Crystal, Symmetry, Theory, DOS near E_F (about ±0.2 eV) [states/eV per atom]
TaPtSi, "P63mc, no. 186", HSE12, 0.401